First-principles data

α-cristobalite SiO2(101) with a single-silanol density of 4.9 nm⁻², loss peak (mostly the O-H stretch of OH bonded to Si) in the infrared difference spectrum (after less before, reacting groups only, field normal to the surface, 20 cm-1 line width) of the step O-SiMe3* + ZnEt2 → O-ZnEt* + SiMe3Et (earlier: SiMe3(NMe2) binds at O-H and loses NMe2 as HNMe2), computational cell 1.6 nm² in area / r²SCAN+rVV10 (remark: not checked against measurements; the product may have lower forms) / per-cell reduction in infrared intensity I_IR, from peak height as a single-line equivalent: 31 km/mol
reaction Zr(N(CH3)2)3Cp(g) + Si2H6(g) → ZrSi2(s) + 3 CH3NCH2(g) + 5/2 C2H4(g) + 2 H2(g) / rev-vdW-DF2 (remark: this method missed its lab check, putting depositions too far uphill) / reaction energy (electronic): 3.51 eV / Gibbs free energy of reaction at 200 °C and 1 bar partial pressure of each gas: -0.48 eV / Gibbs free energy of reaction at 300 °C and 1 bar partial pressure of each gas: -1.25 eV / Gibbs free energy of reaction at 400 °C and 1 bar partial pressure of each gas: -2.01 eV
Ga dangling bond with two As and one O back-bond near the Al2O3/cation-terminated In0.5Ga0.5As(001) interface, 0.5 Å into the In0.5Ga0.5As from interface 2, the lower cation-terminated (001) face of In0.5Ga0.5As against Al2O3, total charge 0, reaction: among the atoms of Ga-H + H′2, a step that breaks In-H and H-H and forms Ga-H, In-O and H-H / HISS + transition-state theory with a kT/h prefactor (remark: one path at one site in one model; a more direct path may be much lower; the reactants have a lower arrangement; not checked against measurements) / log10 of the zero-point-energy-corrected forward reaction frequency in Hz (s⁻¹) at 125 °C: 9.8 / log10 of the zero-point-energy-corrected forward reaction frequency in Hz (s⁻¹) at 400 °C: 11.3
amorphous As2Se3, one CH4 molecule, at one cell's lowest site, centred 2.57 Å from the nearest atom of the undisturbed glass, closest contact H to Se 2.80 Å, at rest / r²SCAN+rVV10 (remark: a learned potential made the glass) / 7th highest harmonic frequency of the guest (host atoms fixed): 1300 cm^-1 / 8th highest harmonic frequency of the guest (host atoms fixed): 1300 cm^-1 / 9th highest harmonic frequency of the guest (host atoms fixed): 1290 cm^-1 / 10th highest harmonic frequency of the guest (host atoms fixed): 270 cm^-1 / 11th highest harmonic frequency of the guest (host atoms fixed): 270 cm^-1 / 12th highest harmonic frequency of the guest (host atoms fixed): 180 cm^-1
InP [F-43m], V_P at the P core of the perfect 60° dislocation, Burgers vector 1/2⟨110⟩, line along ⟨110⟩, glide plane (111), core structure: glide set, with a 5/7 ring and a single period, one defect per 16.7 Å of line / HSE06 on r²SCAN geometries (remark: the same calculation in r2SCAN missed its lab check in Si; includes the potential of a charged line, which depends on the cell) / dislocation binding energy of the defect with charge +1, positive if attractive: 2.18 eV / dislocation binding energy of the defect with charge -1, positive if attractive: 2.14 eV
wurtzite AlN, Zn–Ge complex (Zn(Al)–Ge(Al)), charge -1, spin 1/2, about C1 symmetry, nucleus: Al with 4 N at 1.89 to 1.90 Å, 5.21 Å from the atom with the most spin / PBEsol on HSE06 geometries (remark: this charge is never the stable one) / ²⁷Al quadrupolar coupling constant: 1.80 MHz / net unpaired spin inside the atomic Voronoi polyhedron: 0.004 electrons
MoS2, primary knock-on molybdenum atom, 2H phase, S coordination 6, 150 atoms, 0 K, r2SCAN+rVV10 a and c, Miller-Bravais recoil direction [-0.32 1 -0.68 -0.47], 16° from the nearest bond, impact parameter 0.7 Å relative to the S atom 2.3 Å ahead, one trajectory, recoil energy 22.6 eV / HSE06 on r²SCAN geometries (remark: not checked against measurements) / stored energy E_stored of the displacement damage after structural relaxation: 6.06 eV
amorphous gallium-zinc oxide (5:1 Ga:Zn), O atom (bonded to 3 Ga; 3.73 Å from the defect) at interstitial H (charge +1; as a hydroxyl; nearest metals Ga at 2.4 Å, Ga at 2.5 Å, Ga at 2.7 Å, Ga at 3.1 Å and Ga at 3.4 Å) / LAK on r²SCAN geometries (remark: such values missed their lab check; a learned potential made the glass; includes a lasting rearrangement of the glass) / ¹⁷O quadrupole coupling constant (C_Q): 5.64 MHz
amorphous Si3N4 with 4.3 NH2 and 4.3 NH per nm², etch step (*N)2SiF2 + HF(g) + NH3(g) → (*N)SiF3 + *NH + NH3(g) (HF breaking the Si-N back bond, with NH3 as the proton's relay; once the site has reacted with 1 HF), at the Si that starts bonded to F at 1.59, F at 1.60, N at 1.71 and N at 1.73 Å, whose 1.71 Å bond breaks, 1.16 nm² cell / transition-state theory on rev-vdW-DF2//r²SCAN+rVV10 (remark: r2SCAN+rVV10 missed its lab check on barriers; a lower path may exist; its edge-sharing tetrahedra may be unusually reactive; one patch of a glass that a learned potential made; one site of one small amorphous model; the surface is metastable, as it has a lower form) / base-10 logarithm of the first-order rate constant in s⁻¹ for reaction of the adsorbed reactant at 25 °C: -4.0 / base-10 logarithm of the first-order rate constant in s⁻¹ for reaction of the adsorbed reactant at 250 °C: 3.1 / base-10 logarithm of the first-order rate constant in s⁻¹ for reaction of the adsorbed reactant at 600 °C: 6.9
H2O2 adsorbed on the MeCp-precovered Ir(111) surface (1.9 MeCp/nm²), slab area 1.61 × 10⁻¹⁴ cm² per cell / r²SCAN+rVV10//rev-vdW-DF2 (remark: the same calculation in rev-vdW-DF2 missed its lab check on clean surfaces) / adsorption energy (negative values indicate binding): -0.84 eV
hexagonal La2O3 [P-3m1], Ni on La's site, net spin 1 μB at charge -2 and 0 μB at charge -3 / r²SCAN (remark: it has rearranged away from the named sites; the host also self-traps holes; such energies were too low in their lab check) / vertical photoluminescence energy for hole capture at charge -3: 2.20 eV
Ru(0001), with a quarter layer of O in hcp hollows (2×2), band of the Al-C stretch of CH3 bonded to Al and Ru (mixed with the symmetric Ru-O stretch of O bonded to Al and three Ru; Al-C stretch of CH3 bonded to Al; the lower in wavenumber of 2 such; one mode per cell) at the reacting site after the step AlMe3 → AlMe2* + Me*, 1.0 nm² cell / rev-vdW-DF2 (remark: the product may have lower forms) / mean internuclear distance r of the bonds taking part in the stretch: 2.004 Å
hydroxylated (-111)-oriented monoclinic HfO2 surface with 2.3 × 10¹⁴ terminal and 2.3 × 10¹⁴ bridging OH per cm², band of the torsion of OH bonded to Hf (mixed with the motion of the slab's own bonds; one mode per cell) at the reacting site before the step O-H* + TaCl5 → O-TaCl4* + HCl, computational cell 1.3 nm² in area / PBEsol (remark: not checked against measurements; less sure, as it couples to atoms that were held) / IR intensity per cell with the field normal to the surface: 30 km/mol
gaseous SbHBr2, name: dibromohydridoantimony / binary-encounter-Bethe (BEB) theory on G0W0 levels//ωB97X-D3(BJ) (remark: this method missed its lab check) / total electron-impact ionization cross section at the peak: 13.9 Å²
amorphous Ga2O3, O atom (bonded to 3 Ga; 2.94 Å from the defect) at an O vacancy holding two H (charge 0; as two H on metals; the missing O was bonded to 3 Ga; nearest metals Ga at 1.7 Å, Ga at 2.1 Å, Ga at 2.9 Å, Ga at 3.2 Å and Ga at 3.5 Å) / LAK on r²SCAN geometries (remark: such values missed their lab check; a learned potential made the glass) / ¹⁷O quadrupole coupling constant (C_Q): 4.89 MHz
wurtzite GaN [P63mc], Ca on Ga's site next to P on N's site, in its lowest form at each charge / r²SCAN (remark: not checked against measurements) / minimum eigenvalue of the elastic dipole tensor P(q = +1), electron chemical potential at the VBM (positive for a defect that expands the host): 19.7 eV / intermediate principal double-force moment of the defect (elastic dipole, positive = expansive), charge +1, Fermi level at the top of the valence band: 30.9 eV / largest elastic dipole eigenvalue at charge +1, Fermi energy at the valence-band maximum (positive if the lattice expands): 38.6 eV
Ru(CO) adsorbed on Al/Ru-terminated RuAl(110) / rev-vdW-DF2 (remark: some starts fell apart, so it may be short-lived) / net Bader charge of the adsorbate: -1.30 e / work function change upon adsorption at one adsorbate per 1.01 nm²: 0.00 eV / highest harmonic vibrational frequency of the adsorbate: 1437 cm^-1
3C-SiC [F-43m], Cu on Si's site, 3C polytype, charge -2, spin 1/2, about C1 symmetry, nucleus: Si with 4 C at 1.83 to 1.91 Å, 3.05 Å from the atom with the most spin / HSE06 / net unpaired spin inside the atomic Voronoi polyhedron: 0.008 electrons / s-orbital spin population in the atom's PAW sphere: -0.001 electrons / atomic p spin population ρ_p (PAW sphere): -0.001 electrons / N_d↑ − N_d↓ in the atom's PAW sphere: 0.005 electrons
interstitial hydrogen in amorphous InGaZnO4 quenched at 3 K/ps, S6 (168-atom structural model) / HSE06 (relaxed in HSE06) + transition-state theory with r²SCAN prefactors (remark: a learned potential made the glass; the activation energy is too high, to judge by measurements) / activation energy for defect diffusion (charge +1, 100–400 °C): 1.31 eV / log10 of the diffusion prefactor in cm²/s (charge +1, 100 to 400 °C): -1.6
anatase-type TiO2 with Ti-site co-doping by 2 Al and 1 Mo per 8 formula units, relaxed to zero stress, lowest-energy configuration sampled / HSE06 on r²SCAN+rVV10 geometries (remark: the same calculation in r2SCAN+rVV10 missed its lab check; these methods wrongly put other TiO2 phases below rutile) / relative energy (rutile = 0): -72.3 meV per formula unit
OH-terminated α-Al2O3(0001) with a bridging OH density of 15.3 nm⁻², ordered monolayer of the aminosilane C10H12F5NSi (O-H* + R-SiMe2(NMe2) → O-SiMe2R* + HNMe2, R = pentafluorophenyl), 2-molecule cell, 2.04 molecules/nm² / rev-vdW-DF2 (remark: this kind of calculation missed its lab check) / SAM thickness (uncoated surface's top atom to molecules' top atom, H atoms excluded): 5.7 Å
RuF5* dissociating into RuF4* and F* on Ru/Si-terminated RuSi (CsCl type) (110) precovered with 3.1 N(CH3)2 per square nanometre, slab area 0.97 × 10⁻¹⁴ cm² per cell / rev-vdW-DF2 (remark: this method missed its lab check on clean surfaces' barriers; an adsorbed state may be short-lived; the saddle has no imaginary mode on a rigid slab) / barrier height from the adsorbed reactant to the transition state: 0.07 eV
amorphous In-Ga-Zn oxide (In:Ga:Zn = 1:4:1), O atom (bonded to 1 In, 1 Ga and 2 Zn; 3.32 Å from the defect) at an O vacancy holding one H (charge -1; as H on metal; the missing O was bonded to 2 Ga; nearest metals Ga at 1.9 Å, Ga at 2.3 Å, Zn at 2.6 Å, Ga at 2.9 Å and Zn at 3.0 Å) / r²SCAN (remark: such values missed their lab check; a learned potential made the glass; metals trap two of the electrons, and in HSE06 such forms are almost never as stable as charge +1; the sign means little, as η is near 1) / ¹⁷O quadrupole coupling constant (C_Q): -2.23 MHz / electric-field-gradient (EFG) asymmetry η: 0.99
Ge-I, substitutional Nb (Nb(Ge)), 1×10²⁰ cm⁻³ defects in the +1 charge state, Nb displaced on relaxation into an interstitial–vacancy-like pair, without phonon–carrier scattering / PBEsol (partly with r²SCAN force constants) + T-matrix and Boltzmann transport (remark: the same calculation in r2SCAN missed its lab check on dopants that give free carriers; rough, as its electronic state depends on the k-points; the host's gap nearly or wholly closes in this functional; rough, as an atom is too loosely held to be harmonic; the force constants are rough; sensitive to a small gap between the defect's levels) / κ_ph at T = 200 K: 23.7 W/m-K / κ_ph at T = 400 K: 14.8 W/m-K / κ_ph at T = 600 K: 11.0 W/m-K